- TiNbO4 [Cmmm]: DFT-PBEsol bulk modulus 233 GPa